First-principles data

Calculations on monoclinic Mg4 O5 Ru1 (C2/m) with DFT (r2SCAN) yield a net spin moment of 0.0 Bohr magnetons per atom. Calculations on the (110) surface of Cu5InSi2Se8 (P1) with DFT (r2SCAN) yield a surface formation energy of 0.3 J m-2. With DFT (r2SCAN), we obtain for trigonal B6 In2 N2 Sn1 Ti7 (P3m1) an average volume per atom of 12 A^3/atom. With DFT (r2SCAN), we obtain for monoclinic Rb3 S15 Sc7 Zr3 (Cm) an average volume per atom of 23 A^3/atom. Calculations on neutral V_Te in orthorhombic Cs1 Te3 Y1 Zn1 (Cmcm) (at the Te-rich extreme) with r²SCAN+rVV10 yield an E_f of 2.9 eV. Calculations on tetragonal Ba3 Bi2 Na2 O7 Zn2 Zr2 (I4/mmm) with DFT (r2SCAN) (remark: without spin-orbit coupling) yield a computed Eg of 0.2 eV. With r²SCAN+rVV10, we obtain for trigonal B4 Bi2 Zr3 (P-3m1) a net spin moment of 0.0 Bohr magnetons per atom. With r²SCAN+rVV10, we obtain for triclinic As1 Ga2 In1 S4 Zn1 (P1) a net spin moment of 0.0 Bohr magnetons per atom. With DFT (r2SCAN), we obtain for orthorhombic Ce2 Ge4 O16 Pb1 Th1 (C222) a ρ_calc of 6.47 g/cm^3, an energy above the convex hull of competing phases of 56 meV atom⁻¹ and a cohesive energy of the solid of 5.67 eV atom⁻¹. With r²SCAN+rVV10, we obtain for orthorhombic Cd14 Se16 Sn1 (Cmm2) an E_f of -0.7 eV atom⁻¹. Calculations on the (112) surface plane of orthorhombic Ir1 Sr1 Zn1 (Cmcm) with DFT (r2SCAN) yield a vacuum work function of 2.6 eV. With DFT (r2SCAN), we obtain for Li7CuGa8Te16 (P-4) a ρ_calc of 4.76 g/cm^3, an energy above the convex hull of competing phases of 5 meV atom⁻¹ and a cohesive energy of the solid of 3.00 eV atom⁻¹.